Within r²SCAN, Ag2Al3 (#2) is found to have a ρλ along the worst axis of 10.7 ×10⁻¹⁶ Ω m².
NiNF (#164) was studied in HSE, where its calculated VBM–CBM gap equals 1.22 eV.
Ti5TaSn2 (#115) was studied in r²SCAN, where its hyperbolic spectral bandwidth Δ(ħω) equals 0.00 eV and its mean ε2 over 800–2500 nm (interband only, no Drude term) equals 39.
Within r2SCAN+rVV10, KNaPt(CN)4·3H2O (#9) is found to have a G of 9.4 GPa, an elastic modulus of 25.1 GPa, a ν of 0.34, a ρ_calc of 2.79 g/cc, a bulk modulus B of 25.8 GPa and a Ranganathan–Ostoja-Starzewski anisotropy index of 1.0.
Within r²SCAN, Hf3Mn2Au (#123) is found to have a plasma frequency of 3.88 eV, a r.m.s. Fermi speed of 3.20 ×10⁵ m/s, a figure of merit ρ_0λ of 11.4 ×10⁻¹⁶ Ω m², an ω_p,min of 1.78 eV, a highest plasma frequency ω_p in any direction of 4.59 eV and a ρ × λ (best axis) of 8.38 ×10⁻¹⁶ Ω m².
Ti4Fe7Ge6 (#229) was studied in r²SCAN, where its formation energy from the elements equals -0.28 eV/atom.
AlSbTe3 (#11) was studied in r2SCAN+rVV10, where its N(E_F) with SOC equals 0.05 per eV per atom.
Within r2SCAN+U shifted to the HSE06 gap, KMo3O6(PO4)2 (#11) is found to have a b-axis refractive index at 589 nm of 2.00, a RI at 589 nm (vibration direction 41° from a) of 2.03 and a n at 589 nm along the indicatrix axis 20° from the crystallographic c axis of 2.36.
Co2Ni5Pd2 (#12) was studied in r²SCAN, where its ρλ along the worst axis equals 9.16 ×10⁻¹⁶ Ω m² and its transport spin polarization P_t equals 50 %.
Within r²SCAN, ordered Cd0.8Zn0.2O (#160) is found to have an elastic tensor component C11 of 136 GPa, an elastic tensor component C12 of 89.7 GPa, an elastic tensor component C13 of 93.3 GPa, an elastic tensor component C33 of 184 GPa, an elastic tensor component C44 of 12.4 GPa and an elastic tensor component C14 of -9.6 GPa.
LaMgRu (C2/m) was studied in r²SCAN, where its partial DOS of La 5d states at E_F per eV and La atom equals 0.45, its partial DOS of La 4f states at E_F per eV and La atom equals 0.068 and its partial DOS of Ru 4d states at E_F per eV and Ru atom equals 0.44.
Mg2PdZn3 (R-3m) was studied in r²SCAN, where its mean Bader basin volume V_Bader of Mg equals 6.5 Å3, its mean Bader basin volume V_Bader of Pd equals 26.4 Å3 and its mean Bader basin volume V_Bader of Zn equals 18.7 Å3.
KLiFeCl5 (C2/c) was studied in r2SCAN+U+rVV10, where its separation of the two highest valence bands in the VBM spin channel equals 0.00 eV.
Within r2SCAN+rVV10, C18H8Cl4O2 (C2/c) is found to have a nearest-neighbour C–H distance of 1.08 Å, a nearest-neighbour C–O distance of 1.21 Å, a distance between nearest carbon atoms of 1.39 Å and a nearest-neighbour C–Cl distance of 1.74 Å.
TiFe3C (#221) was studied in r²SCAN, where its plasma frequency equals 2.98 eV, its r.m.s. Fermi speed equals 2.90 ×10⁵ m/s, its figure of merit ρ_0λ equals 17.5 ×10⁻¹⁶ Ω m² and its transport spin polarization P_t equals -8 %.
BaBe2(BO3)2 (#70) was studied in r2SCAN+SOC, where its spin-orbit-induced spin splitting in the valence band equals 0.00 meV, its α (VB spin splitting) equals 0.00 eV Å, its conduction-band spin splitting equals 0.00 meV and its spin-splitting parameter α of the conduction band equals 0.00 eV Å.
TiSb(PO4)3 (#161) was studied in r²SCAN, where its ⟨q_Bader⟩(Ti) equals 2.50 e, its ⟨q_Bader⟩(Sb) equals 3.34 e, its ⟨q_Bader⟩(P) equals 3.93 e and its ⟨q_Bader⟩(O) equals -1.47 e.
C22H24S2 (#2) was studied in r2SCAN+rVV10, where its ⟨q_Bader⟩(C) equals -0.03 e, its ⟨q_Bader⟩(H) equals 0.01 e and its ⟨q_Bader⟩(S) equals 0.21 e.
BaCuSn2Se4 (#63) was studied in r2SCAN+rVV10, where its Re ε_r at 633 nm wavelength equals 12 and its absorptive part ε_2 of the complex permittivity for 633 nm light equals 3.7.
Within r2SCAN+rVV10, BaSrMgSb2 (Cmc21) is found to have an abs(C_Q) for Sr of 23.4 MHz, a highest nuclear quadrupole resonance frequency of strontium of 3.89 MHz, a principal EFG component V_zz at the Mg site of -0.75 ×10²¹ V/m², an asymmetry parameter η of the Mg EFG tensor of 0.96, an abs(C_Q) for Mg of 3.60 MHz and a highest nuclear quadrupole resonance frequency of magnesium of 0.959 MHz.
Within r2SCAN+rVV10, C16H16BrNO2 (#2) is found to have a formation energy from the elements of -0.10 eV/atom.
Within r²SCAN, AgNbS3 (Cmcm) is found to have a ⟨q_Bader⟩(Ag) of 0.47 e, a ⟨q_Bader⟩(Nb) of 1.94 e and a ⟨q_Bader⟩(S) of -0.80 e.
Within r2SCAN+rVV10, C8H13Cl2N5O4Zn (P-1) is found to have a 3d orbital population per Zn atom (occupied states) of 10, a band center ε_3d − E_VBM of occupied Zn states of -5.39 eV, a 2p orbital population per C atom (occupied states) of 2.3, a band center ε_2p − E_VBM of occupied C states of -6.07 eV, a 2p orbital population per O atom (occupied states) of 4.7 and a band center ε_2p − E_VBM of occupied O states of -4.36 eV.
Within r²SCAN, Ca3Cu3(AsO4)4 (#14) is found to have a bulk-to-shear modulus ratio of 1.73, a P-wave velocity V_P of 5.21 km/s, a speed of sound (transverse waves) of 2.98 km/s, an average sound speed v_avg of 3.31 km/s, a T_D of 417 K and a κ_L,min of 1.1 W m⁻¹ K⁻¹.
Within r²SCAN, Ba2Ag4In3Sn (P-4m2) is found to have a calculated VBM–CBM gap of 0.00 eV.
Within r²SCAN, Pb3O(OH)2I2 (C2/m) is found to have a 6s orbital population per Pb atom (occupied states) of 1.9, a band center ε_6s − E_VBM of occupied Pb states of -6.05 eV, a 6p orbital population per Pb atom (occupied states) of 1.2, a band center ε_6p − E_VBM of occupied Pb states of -2.80 eV, a 2p orbital population per O atom (occupied states) of 4.9 and a band center ε_2p − E_VBM of occupied O states of -3.23 eV.
VMo2 (#63) was studied in r²SCAN, where its principal EFG component V_zz at the V site equals -0.39 ×10²¹ V/m², its asymmetry parameter η of the V EFG tensor equals 0.92, its abs(C_Q) for V equals 0.491 MHz and its highest nuclear quadrupole resonance frequency of vanadium equals 0.096 MHz.
C17H14O2 (#9) was studied in HSE, where its calculated VBM–CBM gap equals 2.69 eV.
Within r²SCAN, PuIn (P4/mmm) is found to have a N(E_F) with SOC of 1.01 per eV per atom.
Sr2La2CuMnO8 (#12) was studied in r2SCAN+U shifted to the HSE06 gap, where its calculated offset of the absorption onset above the band gap equals 0.05 eV, its photon energy at which the direct absorption coefficient reaches 10 μm⁻¹ equals 1.93 eV, its linear absorption coefficient (direct transitions, 589 nm) equals 13 per μm and its η_max of an ideal 0.5 μm thick solar cell (direct transitions only) equals 29.4 %.
Within r2SCAN+rVV10, AgNb2PS10 (#15) is found to have an elastic tensor component C44 of 17.7 GPa, an elastic tensor component C55 of 6.7 GPa, an elastic tensor component C66 of 12.4 GPa, an elastic tensor component C15 of 1.5 GPa, an elastic tensor component C25 of -2.4 GPa and an elastic tensor component C35 of -11.9 GPa.
Within r2SCAN+rVV10, C10H21Cl2N3OPt (#2) is found to have a density-of-states mass of conduction electrons of 6.1 mₑ, an effective DOS N_c (T = 300 K) of 3.8e+20 cm^-3, an energy difference between the first and second conduction bands of 0.01 eV, an effective mass of holes of 33 mₑ, a hole DOS effective mass of 14 mₑ and a valence-band effective DOS at 300 K of 1.3e+21 cm^-3.